DFT results

Zn2SnP2Te in I-4m2 by HSE06 → assured HSE06 conduction-band complexity factor 0.9, assured electron DOS mass m_de calculated with the HSE06 hybrid functional 0.12 m₀, min[E_CB2(k) − E_CB1(k)] for k near the CBM (HSE06, up to 5 eV) 0.38 eV, average effective mass of the heavier carrier (HSE06) 0.35 m₀
ErSe2Tl in R-3m by HSE06 (remark: without spin-orbit coupling) → assured HSE06 conduction-band complexity factor 5.3, assured electron DOS mass m_de calculated with the HSE06 hybrid functional 2.41 m₀, min[E_CB2(k) − E_CB1(k)] for k near the CBM (HSE06, up to 5 eV) 0.10 eV
chalcopyrite AlCuSe2 by HSE06 → assured HSE06 conduction-band complexity factor 0.9, assured electron DOS mass m_de calculated with the HSE06 hybrid functional 0.16 m₀, min[E_CB2(k) − E_CB1(k)] for k near the CBM (HSE06, up to 5 eV) 0.40 eV, average effective mass of the heavier carrier (HSE06) 0.77 m₀